First-principles data

DFT (LDA) run on anatase-type tin dioxide, +3% uniaxial strain along [001] finished: static permittivity = 9.3 [expt.: unstrained SnO2 (P42/mnm): static permittivity = 9 (ceramic)]